{"compound": "triclinic Mg₈In₃", "space_group": "P1̄", "method": "DFT (r2SCAN)", "resistivity–mean free path product along the worst axis [×10⁻¹⁶ Ω m²]": 19.1}
{"compound": "tetragonal Zr₂N", "space_group": "I4₁/amd", "method": "DFT (r2SCAN)", "resistivity–mean free path product along the worst axis [×10⁻¹⁶ Ω m²]": 22.6}
{"compound": "tetragonal MgHf₂Ir₂", "space_group": "P4/mbm", "method": "DFT (r2SCAN)", "resistivity–mean free path product along the worst axis [×10⁻¹⁶ Ω m²]": 20.9}
{"compound": "monoclinic Sr₂La₃Sn₄", "space_group": "P2₁/c", "method": "DFT (r2SCAN)", "resistivity–mean free path product along the worst axis [×10⁻¹⁶ Ω m²]": 202, "transport spin polarization P_t [%]": 78}
{"compound": "monoclinic La₂Ni₂Zn", "space_group": "C2/c", "method": "DFT (r2SCAN)", "resistivity–mean free path product along the worst axis [×10⁻¹⁶ Ω m²]": 28.8}
{"compound": "rhombohedral CaPtAu₂Ga₄", "space_group": "R3̄m", "method": "DFT (r2SCAN)", "resistivity–mean free path product along the worst axis [×10⁻¹⁶ Ω m²]": 76.3}
{"compound": "orthorhombic Sc₆PtAu₅", "space_group": "Immm", "method": "DFT (r2SCAN)", "resistivity–mean free path product along the worst axis [×10⁻¹⁶ Ω m²]": 13.3}
{"compound": "monoclinic Ca₄Co₂NiC₅", "space_group": "C2/m", "method": "DFT (r2SCAN)", "resistivity–mean free path product along the worst axis [×10⁻¹⁶ Ω m²]": 665}
{"compound": "tetragonal Cs₃Ag₂ZnF₉", "space_group": "P4/mmm", "method": "DFT (r2SCAN)", "resistivity–mean free path product along the worst axis [×10⁻¹⁶ Ω m²]": 180}
{"compound": "La2Au2Sb", "space_group": "P4/mbm", "method": "r2SCAN+rVV10", "resistivity–mean free path product along the worst axis [×10⁻¹⁶ Ω m²]": 26.2}
{"compound": "tetragonal Sr₃Ca₁₂Mg", "space_group": "P4/mmm", "method": "DFT (r2SCAN)", "resistivity–mean free path product along the worst axis [×10⁻¹⁶ Ω m²]": 27.4}
{"compound": "hexagonal SrCu₂Ga", "space_group": "P6₃/mmc", "method": "DFT (r2SCAN)", "resistivity–mean free path product along the worst axis [×10⁻¹⁶ Ω m²]": 48.6}